Calculated properties

Calculations on rhodium on the silicon site in 4H-silicon carbide (4H host, defect with net charge +1 on the hexagonal silicon lattice site) with r2SCAN meta-GGA yield an on-site force constant of Rh (softest direction) of 20.0 eV/Å², an on-site force constant of Rh (intermediate direction) of 20.0 eV/Å² and an on-site force constant of Rh (stiffest direction) of 20.1 eV/Å².
Calculations on a Ga atom (with a share of the trapped electrons; neighbours O at 1.88, 1.92 and 1.94 Å; nearest metal In at 2.62 Å; 2.08 Å from the defect) at an O vacancy holding one H (charge -1; as H on metal; the missing O was bonded to 2 In, 1 Ga and 1 Zn; nearest metals Ga at 2.1 Å, In at 2.1 Å, Zn at 2.4 Å, In at 2.5 Å and In at 3.6 Å) in a-In–Ga–Zn–O with cation ratio In:Ga:Zn = 3:2:1 with LAK ΔSCF on r2SCAN geometries (remark: not checked against measurements; a learned potential made the glass; metals trap two of the electrons, and in HSE06 such forms are almost never as stable as charge +1; includes a lasting rearrangement of the glass; without the cell's charged background, about 0.2 eV higher per unit of positive charge) yield a core-level Ga 2p binding-energy shift (relative to its element's mean in the defect-free film) of 0.02 eV.
Calculations on the decomposition of surface-bound CHCHC(O)CHCHC to surface-bound CCHCHC(O)CHC and hydrogen adatom on Mo(110) with harmonic transition-state theory on rev-vdW-DF2 (remark: this method missed its lab check on barriers) yield a log10 of the forward rate constant in s⁻¹ (200 °C) of 6.7, a log10 of the forward rate constant in s⁻¹ (300 °C) of 7.9, a log10 of the forward rate constant in s⁻¹ (400 °C) of 8.7 and a log10 of the backward rate constant in s⁻¹ (300 °C, per site at unit coverages) of 5.2.
Calculations on an N atom (bonded to H, C and N) of intact adsorbed benzotriazole on clean TiN(100) (adsorbed at a surface density of 0.86 × 10¹⁴ per cm²) with r2SCAN ΔSCF on r2SCAN+rVV10 geometries (remark: not checked against measurements) yield a core-level N 1s binding-energy shift (relative to N bonded to H, C and N in gaseous benzotriazole, after adding the adsorbate-free surface's work function) of -3.03 eV, an initial-state part of the N 1s shift (relative to N bonded to H, C and N in gaseous benzotriazole, after adding the adsorbate-free surface's work function) of -0.14 eV and a final-state (screening) part of the N 1s shift (relative to N bonded to H, C and N in gaseous benzotriazole, after adding the adsorbate-free surface's work function) of -2.89 eV.
Calculations on interstitial potassium in tetragonal zirconia with HSE06 hybrid DFT (remark: this charge state isn't settled) yield a distance from the K atom to its nearest neighbour, O (charge -1) of 2.34 Å.
Calculations on a C atom (bonded to 3 H and Zn, and to Ni of the surface) of intact adsorbed ZnMe2 on bare NiSi(010), in the setting Pnma, whose b is the shortest axis (coverage 0.89 per nm²) with RPBE ΔSCF on r2SCAN+rVV10 geometries (remark: its lab check passed, but had no case like this; the thin slab distorts; the surface is metastable, as it has a lower form; at best metastable, as a reacted form is lower) yield a core-level C 1s binding energy (from the Fermi level, calibrated to one measured line) of 283.25 eV.
Calculations on an In atom (in C2H6In; bonded to 2 C, and to 2 O of the surface) of reacted InMe3 (split into C2H6In (on O) and CH3 (on Al)) on amorphous Al$_{2}$O$_{3}$ bearing 7.2 OH groups per square nanometer (adsorbed at a surface density of 0.90 × 10¹⁴ per cm²) with r2SCAN on r2SCAN+rVV10 geometries (remark: one small patch, and a learned potential made the glass; the surface is metastable, as it has a lower form; other products may be lower) yield a Bader charge of In (ground state) of 1.45 e, a Bader charge of In (with the core hole, counting its charge) of 1.83 e and an adsorbate's gain of Bader electrons with the core hole (which overstates the charge transfer) of 0.23.
With r2SCAN+rVV10, we obtain for tetragonal (P42/nmc) HfO2 with La on 12.5% of the cation sites, Ce on 6.25% of the cation sites and compensating vacancies on 3.12% of the O sites (stress-free, one quasi-random Hf26La4Ce2O62 cell) (remark: the tetragonal cell is distorted, and is tetragonal only on average; the cell is held, and may deform if free) an effective polar phonon frequency of 216 cm-1.
Calculations on atomic O on CO-precovered Ru(0001) (7.9 CO/nm²) (periodic surface cell of 1.02 square nanometres) with optB88-vdW//rev-vdW-DF2 (remark: the same calculation in rev-vdW-DF2 missed its lab check on clean surfaces) yield a formation energy (against H2O(g) and H2(g)) of -0.24 eV and a change in adsorption energy from the clean surface (positive if weaker) of 0.45 eV.
With binary-encounter-Bethe (BEB) theory on Hartree-Fock orbitals with an ωB97M-V threshold, we obtain for gaseous SiF3Cl (name: chlorotrifluorosilane) (remark: not checked against measurements) an electron-impact ionization rate coefficient (Maxwellian electrons, kT = 2 eV) of 3.5e-17 m³/s, an electron-impact ionization rate coefficient (Maxwellian electrons, kT = 3 eV) of 4.7e-16 m³/s, an electron-impact ionization rate coefficient (Maxwellian electrons, kT = 5 eV) of 4.7e-15 m³/s and an electron-impact ionization rate coefficient (Maxwellian electrons, kT = 10 eV) of 3.4e-14 m³/s.
Calculations on an O atom (bonded to H and C, and to W of the surface) of intact adsorbed acetic acid on clean W(110) surface (adsorbed at a surface density of 0.88 × 10¹⁴ per cm²) with r2SCAN ΔSCF on r2SCAN+rVV10 geometries (remark: its lab check passed, but had no case like this; at best metastable, as a reacted form is lower) yield a core-level O 1s binding energy (from the Fermi level, calibrated to one measured line) of 533.34 eV.
With r2SCAN meta-GGA, we obtain for a Ga atom (bonded to 4 O; 3.12 Å from the defect) at an O vacancy holding two H (charge 0; as two H on metals; the missing O was bonded to 2 In and 2 Zn; nearest metals Zn at 1.8 Å, Zn at 2.0 Å, In at 2.2 Å, Ga at 3.4 Å and Ga at 3.5 Å) in amorphous InGaZnO4 (cooled at 270 K/ps) (remark: not checked against measurements; a learned potential made the glass; includes a lasting rearrangement of the glass; with the core hole its sign may differ) an initial-state Ga 1s binding-energy shift (relative to its element's mean in the defect-free film) of 0.32 eV and an initial-state Ga 1s binding-energy shift (relative to the same atom without the defect) of 0.05 eV.
Calculations on the reaction Mo((CH3)3CN)2(N(CH3)2)2(NH2)* → Mo((CH3)3CN)2(N(CH3)2)(NH2)* + N(CH3)2* on Mo/N-terminated β-Mo2N(001) with harmonic transition-state theory on RPBE//rev-vdW-DF2 yield a log10 of the forward rate constant in s⁻¹ (200 °C) of 12.1, a log10 of the forward rate constant in s⁻¹ (300 °C) of 12.3, a log10 of the forward rate constant in s⁻¹ (400 °C) of 12.4 and a log10 of the backward rate constant in s⁻¹ (300 °C, per site at unit coverages) of -6.9.
With scalar-relativistic LDA, we obtain for the He–Ba pair (neutral atoms, isolated) (lowest-lying state found, measured from the free-atom dissociation limit) (remark: not checked against measurements) an interaction energy (0.8 Å apart) of 68.75 eV, an interaction energy (0.9 Å apart) of 45.82 eV, an interaction energy (1 Å apart) of 31.50 eV, an interaction energy (1.1 Å apart) of 22.17 eV, an interaction energy (1.2 Å apart) of 15.80 eV and an interaction energy (1.3 Å apart) of 11.30 eV.
Calculations on O in place of N at the 180° domain wall on (10-10) in wurtzite AlN (the zigzag inversion boundary IDB*, at +2% biaxial strain across the polar axis, charge +1, one defect per 93 Å² of wall, wall moving held flat) with r2SCAN on r2SCAN+rVV10 geometries (remark: not checked against measurements) yield a barrier for the same area of wall without the defect of 2.541 eV.
With B2GP-PLYP-D3(BJ)//ωB97X-D3(BJ), we obtain for the gas-phase electron-impact dissociative ionization e + ZnClBr → ZnBr⁺ + Cl + 2e (remark: not checked against measurements) a thermochemical threshold energy at 0 K of 12.95 eV.
With transition-state theory on ωB97M-V//r2SCAN+rVV10, we obtain for the reaction [C4H9O3P]H* + RuO4 → [C4H9O3P]ORuO2(OH)* at a full inhibitor layer of butylphosphonic acid (bound by BuPO3H2 + OH* → PC4H10O3* + H2O; 0.7 per nm²) on amorphous SiO$_{2}$ with a methylated surface, used as a model of SiOCH, having 2.8 Si-CH$_{3}$ and 1.4 OH per square nanometer (1.45 nm² periodic slab, gas held at 10 Pa) (remark: not checked against measurements; its electronic state is in doubt; one patch of a glass that a learned potential made; the slab may have a lower form; with estimated vibrations) a log10 of the net rate per site in s⁻¹, ignoring competing reactions (150 °C) of -7.0, a log10 of the net rate per site in s⁻¹, ignoring competing reactions (250 °C) of -5.5 and a log10 of the net rate per site in s⁻¹, ignoring competing reactions (350 °C) of -4.4.
With B2GP-PLYP-D3(BJ)//ωB97X-D3(BJ), we obtain for the gas-phase dissociative ionization e⁻ + HNEt2 → NHEt + C2H5⁺ + 2 e⁻ (parent molecule: diethylamine) (remark: this method's mean absolute error is over its lab check's limit) a thermochemical threshold energy at 0 K of 11.45 eV.
Calculations on the reaction Ir(MeCp)(cod)* → Ir(cyclo[C(CH2)CHCHCHCH])(cod)* + H* on Ir(111) precovered with 0.6 (MeCp) per nm² (1.61 nm² cell, cod: 1,5-cyclooctadiene) with optB88-vdW//rev-vdW-DF2 (remark: the same calculation in rev-vdW-DF2 missed its lab check on clean surfaces' barriers; any barrier to entering the layer is left out) yield an energy of the transition state relative to the gas-phase reactant of -0.45 eV.
With r2SCAN-D4//ωB97X-D3(BJ), we obtain for the gas-phase dissociative electron attachment e⁻ + SnHMe2 → SnMe2 + H⁻ (remark: not checked against measurements) a thermochemical threshold energy at 0 K of 1.36 eV.
With DFT-LDA, we obtain for wurtzite GaN with Y on 8.33% of the cation sites ((0001) film at -3% biaxial strain, one quasi-random Ga44Y4N48 cell, lowest unconstrained path found for polarization reversal in 48 formula units) (remark: not checked against measurements) a switching barrier of 110.0 meV per formula unit.
With HISS, we obtain for interstitial O in amorphous In-Ga-Zn-O with an In:Ga:Zn atomic ratio of 5:1:3 (at a site where it rests at charge 0 as a peroxide ion, with O bonded to In at 2.17 Å, In at 2.21 Å, and O bonded to Zn at 2.00 Å, Zn at 2.07 Å, Zn at 2.19 Å, Fermi level at the conduction band minimum, against ½O2) (remark: a learned potential made the glass; not checked against measurements, and a related check on crystals missed; a single hole may be bound too weakly; one site in one model) a formation energy (charge -1) of -0.39 eV.
With RPBE on rescaled r2SCAN geometries, we obtain for interstitial O in Ni3Si (Pm-3m) (most stable site, O next to 1 Si and 3 Ni, O taken from O2 gas) (remark: not checked against measurements) a solution energy (without zero-point energy) of 1.27 eV and a solution energy (with zero-point energy from r2SCAN) of 1.34 eV.
With DD-r2SCAN, we obtain for B on Si's site next to interstitial Cr in diamond cubic Si (Fd-3m) (in its lowest form at each charge) a relaxation volume (charge +1, Fermi level at the valence band top) of -8.6 Å³, a relaxation volume (charge +1, Fermi level at the conduction band bottom) of -11.3 Å³, a slope of the formation energy with tensile biaxial strain in the (001) plane (charge +1, Fermi level at the valence band top, minimum over orientations) of 34 meV/%, a slope of the formation energy with tensile biaxial strain in the (001) plane (charge +1, Fermi level at the valence band top, maximum over orientations) of 84 meV/%, a slope of the formation energy with tensile strain under uniaxial stress along [110] (charge +1, Fermi level at the valence band top, minimum over orientations) of 2 meV/% and a slope of the formation energy with tensile strain under uniaxial stress along [110] (charge +1, Fermi level at the valence band top, maximum over orientations) of 51 meV/%.
Calculations on interstitial Cr in tetragonal BaTiO3 (P4mm) with r2SCAN with HSE06 band edges (remark: the perfect host is probably unstable at 0 K; a lower state may be missing; less sure for a partly filled d or f shell; an unsure finite-size correction; a charge may not be stable; the host's gap is unsure) yield a transition level above valence band (+6/+5) of 0.58 eV and a transition level below conduction band (+6/+5) of 2.72 eV.
With one-shot HSE06 on r2SCAN+rVV10 orbitals and geometries, we obtain for a free-standing (010)-cut slab of Pbca TiO$_{2}$ (brookite) containing 8 layers of metal atoms (indexed with a = 9.2 Å, b = 5.4 Å, c = 5.1 Å, no adsorbates) (remark: not checked against measurements; one-shot gaps come out too wide in this compound; the k-mesh can miss a band edge) an electron affinity (from the bulk band edge, mean of both faces) of 3.91 eV.
Calculations on atomic N adsorbed on fluorinated monoclinic HfO2(001), with 7.6 bridging F per nm² (adsorbate surface density 0.95 × 10¹⁸ m⁻²) with r2SCAN+rVV10 (remark: one of several forms of this termination; the surface is metastable, as it has a lower form; a bond of the surface opens) yield a deformation energy of the surface of 4.29 eV, an interaction energy of the deformed adsorbate and surface of -5.84 eV, a nonlocal dispersion term of the adsorption energy of -0.10 eV, a zero-point energy change on adsorption of 0.12 eV and a highest harmonic wavenumber of the adsorbate of 1300 cm-1.
With r2SCAN meta-GGA, we obtain for a Ga atom (bonded to 5 O; 3.15 Å from the defect) at interstitial H (charge -1; as a hydroxyl; nearest metals Ga at 2.3 Å, Zn at 2.5 Å, Zn at 2.5 Å, Zn at 2.5 Å and Ga at 2.6 Å) in a-In–Ga–Zn–O with cation ratio In:Ga:Zn = 4:2:3 (remark: not checked against measurements; a learned potential made the glass; it may ionize in a larger cell; metals trap two of the electrons, and in HSE06 such forms are almost never as stable as charge +1; without the cell's charged background, about 0.2 eV higher per unit of positive charge; with the core hole its sign may differ) an initial-state Ga 1s binding-energy shift (relative to its element's mean in the defect-free film) of 0.23 eV and an initial-state Ga 1s binding-energy shift (relative to the same atom without the defect) of 0.04 eV.
Calculations on Re on Ge's site in diamond-cubic Ge (Fd-3m) (charge -1) with PBEsol (partly with r2SCAN force constants) + T-matrix (remark: not checked against measurements; the host's gap nearly or wholly closes in this functional) yield a resonant phonon-scattering frequency of 1.6 THz.
With r2SCAN ΔSCF on r2SCAN+rVV10 geometries, we obtain for a Mo atom (in Cl2MoO2; bonded to 2 Cl and 2 O, and to 3 Al of the surface) of reacted MoO2Cl2 (split into ClMo (on Al), 2 × O (on Al) and Cl (on Al)) on clean Al(111) surface (adsorbed at a surface density of 0.91 × 10¹⁴ per cm²) (remark: its lab check passed, but had no case like this; its calibration, in a metal, may not carry over; other products may be lower; less sure for a transition metal in a compound) a core-level Mo 3d5/2 binding energy (from the Fermi level, calibrated to one measured line) of 227.54 eV.
Calculations on the InSb model cluster In(OH)$_{2}$(H$_{2}$O)-SbH$_{2}$ at the third transition state of its indium–antimony bond cleavage by H$_{3}$PO$_{4}$ in aqueous medium (3 further explicit waters, etchant at 1 mol/L, a path on which the metal first binds the new group; at this point: In-Sb breaks) with ωB97M-V/SMD//B3LYP-D4 yield a In-Sb Wiberg bond order (bond to the leaving group) of 0.15, an intrinsic atomic orbital charge on the central In of 1.57 e and an intrinsic atomic orbital charge on the leaving Sb of 0.40 e.
With RPBE on rescaled r2SCAN geometries, we obtain for Rh (Fm-3m) (remark: not checked against measurements) a bulk ballistic conductance per area at 300 K (along [100]) of 2.33 ×10¹⁵ S/m².